Calculated properties

At the MACE-MPA-0 (machine-learned potential) level, monoclinic LaY₄ScO₉ (Cm, no. 8) shows a ΔEf of -3.6 eV per atom.